Computed values

r²SCAN with HSE06 band edges run on CuAu-ordered GaAlAs2 in P-4m2, Ag on Al's site, an ordered alloy, with the pure elements as reservoirs (remark: not checked against measurements) finished: formation energy with Fermi level in mid gap = 2.77 eV, most stable charge with Fermi level in mid gap = -1 e
rev-vdW-DF2 run on layer of I adatoms on NiSi(010) with Ni/Si termination (lattice constants b < a < c), in-plane cell area 1.16 nm² finished: work function (3.5 per nm²) = 4.74 eV, mean Bader charge per adsorbate (3.5 per nm²) = -0.31 e, work function (4.3 per nm²) = 4.70 eV, mean Bader charge per adsorbate (4.3 per nm²) = -0.31 e, work function (5.2 per nm²) = 4.71 eV, mean Bader charge per adsorbate (5.2 per nm²) = -0.29 e
RPBE on r²SCAN+rVV10 geometries run on V single atom on pristine 1T-phase TiS2 monolayer, free-standing (remark: not checked against measurements) finished: barrier to pass through the sheet from where it lands = 1.52 eV
ωB97M-V//ωB97X-D3(BJ) run on gaseous CoF(NH2), name: amidofluorocobalt finished: Co 3d share of the orbital emptied by vertical ionization = 90 %, F 2p share of the orbital emptied by vertical ionization = 9 %, root-mean-square radius of the orbital emptied by vertical ionization = 0.9 Å
RPBE//r²SCAN+rVV10 run on bare Ag(111), removal of one surface atom as Ag(g), 0.86 nm² cell (remark: not checked against measurements; an upper bound) finished: removal energy (at the easiest site found, with any ligands taken from the surface) = 2.57 eV
scalar-relativistic MP2 run on an isolated pair of neutral Ca and Mn atoms, lowest electronic state found, relative to the separate atoms (remark: not checked against measurements) finished: interaction energy (1.6 Å apart) = 5.795 eV
optB88-vdW//rev-vdW-DF2 run on Al(acac) adsorbed on Ru(0001), acac: acetylacetonate (remark: the same calculation in rev-vdW-DF2 missed its lab check) finished: formation energy (against Al(s), CH4(g), H2O(g) and H2(g)) = 1.65 eV
r²SCAN-D4/SMD//B3LYP-D4 run on aqueous-phase H2O2 oxidation of the Si(SiH3)F2-SiH3 cluster model of Si at its Si-Si bond, reactants plus 3 explicit H2O, etchant conc. 1 M, multistep oxidative route (remark: this method missed its lab check) finished: Gibbs energy of the reactant complex relative to the separated reactants (25 °C) = 22.2 kJ/mol, Gibbs energy of the first transition state relative to the separated reactants (Si-O forms and H transfer, 25 °C) = 25.6 kJ/mol, Gibbs energy of the intermediate relative to the separated reactants (adduct, 25 °C) = 26.1 kJ/mol, Gibbs energy of the second transition state relative to the separated reactants (Si-O forms, Si-Si breaks, O-O breaks and H transfer, 25 °C) = 22.5 kJ/mol, Gibbs energy of the product complex relative to the separated reactants (25 °C) = -517.9 kJ/mol
scalar-relativistic r²SCAN run on an isolated pair of neutral B and C atoms, lowest electronic state found, positive if the C end is positive finished: dipole moment (0.05 Å apart) = 0.10 D, dipole moment (0.07 Å apart) = 0.26 D, dipole moment (0.1 Å apart) = 0.89 D, dipole moment (0.125 Å apart) = 2.56 D, dipole moment (0.15 Å apart) = 5.80 D, dipole moment (0.2 Å apart) = 1.72 D
RPBE on rescaled rev-vdW-DF2 geometries run on Ta substituting for one Si atom at a depth of 1.9 Å in Si-terminated TaSi2(10-12) (remark: the same calculation in rev-vdW-DF2 missed its lab check on pure metals) finished: substitution energy (Ta taken from solid Ta, Si returned to solid Si) = 1.71 eV, segregation energy (from the like site 4.2 Å deep, negative if this site is favored) = -0.07 eV
scalar-relativistic Hartree-Fock run on neutral F atom interacting with a neutral Sn atom in vacuum, unrestricted formalism, lowest electronic state obtained (remark: unlike r2SCAN's) finished: net number of unpaired spins (0.6 Å apart) = 3
DLPNO-CCSD(T)/CBS//B3LYP-D4 plus ωB97M-V/SMD solvation run on H2O2-induced oxidation in water of the Ge–Si linkage in a GeH3–SiH3 cluster representing SiGe, reactants plus 3 explicit H2O, etchant conc. 1 M, multistep oxidative route (remark: this method missed its lab check) finished: Gibbs energy of the reactant complex relative to the separated reactants (25 °C) = 27.4 kJ/mol, Gibbs energy of the intermediate relative to the separated reactants (with the bond whole, 25 °C) = 118.7 kJ/mol, Gibbs energy of the second transition state relative to the separated reactants (Ge-O forms, Ge-Si breaks, O-O breaks and H transfer, 25 °C) = 142.2 kJ/mol, Gibbs energy of the product complex relative to the separated reactants (25 °C) = -407.1 kJ/mol
optB88-vdW//rev-vdW-DF2 run on reaction Rh(CH3NC(CH2)NCH3)(CO)2* → Rh(CO)2* + CH3NC(CH2)NCH3* on Si-terminated MnP-type RhSi(011) (axes b < a < c) (remark: the same calculation in rev-vdW-DF2 missed its lab check) finished: activation barrier from the adsorbed reactant = 0.27 eV
r²SCAN-D4//PBE0-D3(BJ) run on the gas-phase reaction SiF3(hfac) → SiF3 + hfac, hfac: hexafluoroacetylacetonato (remark: not checked against measurements) finished: bond dissociation enthalpy at 298 K = 434.2 kJ/mol
r²SCAN molecular dynamics run on fluorinated monoclinic ZrO2(001), with 7.5 bridging F per nm², recoil ejection of F from the surface, F recoil perpendicular to and away from the surface, outermost site, 2 F–Zr surface bonds, cell area 1.07 nm², 0 K (remark: not checked against measurements; the fragment may still share charge with the slab where its flight was stopped) finished: outward kinetic energy left to the F once it has escaped (estimated after a recoil of 8.43 eV) = 0.47 eV
PBEsol ΔSCF on r²SCAN+rVV10 geometries run on pristine copper (111) substrate, C atom (bonded to 2 H, O and C) of intact adsorbed EtOH, adsorption density 1.14 nm⁻² (remark: the hole is probably overscreened in this small cell) finished: core-level C 1s binding energy (from the Fermi level, calibrated to one measured line) = 286.50 eV
harmonic transition-state theory on r²SCAN+rVV10//rev-vdW-DF2 run on SiH3CH3_ad → CH3_ad + SiH3_ad on ZrSi2(021) (Si-term., c < a < b) (remark: the same calculation in rev-vdW-DF2 missed its lab check on barriers) finished: log10 of the forward rate constant in s⁻¹ (200 °C) = 0.6, log10 of the forward rate constant in s⁻¹ (300 °C) = 2.5, log10 of the forward rate constant in s⁻¹ (400 °C) = 3.8, log10 of the backward rate constant in s⁻¹ (300 °C, per site at unit coverages) = -9.5, log10 of the reaction probability per collision from the gas (300 °C) = -9.3
binary-encounter-Bethe (BEB) theory on Hartree-Fock orbitals with an ωB97M-V threshold run on gaseous Mo(iPrCp), name: (isopropylcyclopentadienyl)molybdenum (remark: not checked against measurements; Hartree-Fock's electronic state may differ from DFT's) finished: total electron-impact ionization cross section at 8 eV = 0.841 Å², total electron-impact ionization cross section at 10 eV = 1.90 Å², total electron-impact ionization cross section at 12 eV = 3.27 Å², total electron-impact ionization cross section at 15 eV = 5.65 Å², total electron-impact ionization cross section at 20 eV = 10.6 Å², total electron-impact ionization cross section at 30 eV = 17.6 Å²
ωB97X-D3(BJ) run on gaseous Hf(NMe2)4, name: tetrakis(dimethylamido)hafnium (TDMAH) finished: Hirshfeld charge on the Hf atom = 0.70 e, Hirshfeld charge on each dimethylamido ligand = -0.17 e
r²SCAN run on HfO2:Be (Pca2₁, 9.38% cation-site substitution, 4.69% of O sites vacant for charge balance), σ = 0, single SQS configuration, Hf29Be3O61 (remark: the polar phase is strongly distorted; a more distorted form of the stress-free polar phase is lower) finished: mean static permittivity (at fixed strain) = 22.6, static permittivity along the long axis a (at fixed strain) = 19.4, static permittivity along b (at fixed strain) = 22.8, static permittivity along the polar axis c (at fixed strain) = 25.6
PBEsol + Boltzmann transport with a constant mean free path run on PdAsS in P213, at the r2SCAN equilibrium geometry (remark: the same calculation in r2SCAN missed its lab check; the mean Hall coefficient's sign depends on the scattering that is assumed) finished: ordinary weak-field Hall coefficient at 295 K (negative if electron-like) = 4.59 ×10⁻¹⁰ m³/C
PBEsol with a finer k-mesh on r²SCAN+rVV10 geometries run on a shorted capacitor of polar (Pca21) Hf0.5Zr0.5O2 (001) between Mo(110) electrodes, 8 cation planes thick, ordered alloy, bcc Mo strained to fit the film, abrupt single-domain model, polarization counted from cubic fluorite, with W in place of all the outermost cations and 1 O added for each outermost cation at its top interface, at the top electrode (remark: the same calculation in r2SCAN+rVV10 missed its lab check; includes any change in the interface's bonding) finished: change in the electron barrier on polarization switching (pointing away from the electrode minus toward it) = 0.76 eV
PBEsol run on wurtzite GaN alloyed with Ca and Ta at 25% and 12.5% of the cation sites, respectively, stress-free, Ga30Ca12Ta6N48 SQS supercell, one configuration, monodomain (remark: the same calculation in r2SCAN+rVV10 missed its lab check) finished: piezoelectric constant d31 = -4.2 pm/V, piezoelectric constant d15 = -8.6 pm/V
PBE0-D3(BJ) run on the gas-phase reaction Si(CH3)3(OC(CF3)(CHC(CF3)(O))) → Si(CH3)2(OC(CF3)(CHC(CF3)(O))) + CH3 finished: reaction enthalpy at 298 K = 137.1 kJ/mol, reaction entropy at 298 K and 1 bar = 138 J/(mol K)